Crystal	Space group	System	Functional	Distance from As to O (the nearest O) [Å]	Stretching force constant between As and O (the nearest O) [eV/Å²]	Distance from As to Ga (the 2 nearest Ga) [Å]	Stretching force constant between As and Ga (the 2 nearest Ga) [eV/Å²]	Distance from As to Ga (the 3rd nearest Ga) [Å]	Stretching force constant between As and Ga (the 3rd nearest Ga) [eV/Å²]
β-gallium oxide	C2/m	O-site As, +1 charged defect at the triply coordinated O position with two Ga neighbors on tetrahedral sites	PBEsol	1.95	7.8	2.28	12.9	2.30	12.1